TaSiC$_2$ (No. 6) was studied in PBE, where its density equals 7.798 g/cm³, its mean distance to the nearest neighbour equals 1.953 Å, its lattice constant a equals 5.692 Å, its lattice constant b equals 3.219 Å, its lattice constant c equals 13.54 Å and its β of the conventional cell equals 90.97 °.